| compound | symmetry | theory | result |
|---|---|---|---|
| Fr2SbF8 | C2/m | r2SCAN | average QTAIM charge of Fr 0.97 e; average QTAIM charge of Sb 3.40 e; average QTAIM charge of F -0.67 e |
| Sr2(Cl2)(SeO4)2 | C2/m, No. 12 | r2SCAN | average QTAIM charge of Sr 1.72 e; average QTAIM charge of Se 3.01 e; average QTAIM charge of Cl 0.00 e; average QTAIM charge of O -1.18 e |
| RaZn2Si2O7 | Cmcm | r2SCAN | average QTAIM charge of Ra 1.72 e; average QTAIM charge of Zn 1.36 e; average QTAIM charge of Si 3.31 e; average QTAIM charge of O -1.58 e |
| LaYRh2Ge4 | Immm, No. 71 | r2SCAN | average QTAIM charge of La 1.58 e; average QTAIM charge of Y 1.69 e; average QTAIM charge of Rh -0.97 e; average QTAIM charge of Ge -0.33 e |
| Y6BiO12 | R-3 | r2SCAN | average QTAIM charge of Y 2.24 e; average QTAIM charge of Bi 2.61 e; average QTAIM charge of O -1.34 e |
| antimony sulfochloride | Pnma, No. 62 | r2SCAN+rVV10 | average QTAIM charge of Sb 1.42 e; average QTAIM charge of S -0.79 e; average QTAIM charge of Cl -0.63 e |
| ScTaRh2Sb2 | Pmn2_1, No. 31 | r2SCAN | average QTAIM charge of Sc 1.59 e; average QTAIM charge of Ta 1.45 e; average QTAIM charge of Rh -1.28 e; average QTAIM charge of Sb -0.24 e |
| Hf3TiAs4 | P3m1 | r2SCAN | average QTAIM charge of Hf 1.69 e; average QTAIM charge of Ti 1.44 e; average QTAIM charge of As -1.63 e |
| PdGa8 | I4/mmm, No. 139 | r2SCAN | average QTAIM charge of Pd -0.57 e; average QTAIM charge of Ga 0.07 e |
| NaV2Br6 | C2/m, No. 12 | r2SCAN+U+rVV10 | average QTAIM charge of Na 0.88 e; average QTAIM charge of V 1.51 e; average QTAIM charge of Br -0.65 e |
| AgBiZnF6 | P-31c, No. 163 | r2SCAN | average QTAIM charge of Ag 0.81 e; average QTAIM charge of Bi 2.25 e; average QTAIM charge of Zn 1.51 e; average QTAIM charge of F -0.76 e |
| La2Pt3InSi4 | P-4m2 | r2SCAN | average QTAIM charge of La 1.58 e; average QTAIM charge of Pt -1.72 e; average QTAIM charge of In 0.32 e; average QTAIM charge of Si 0.42 e |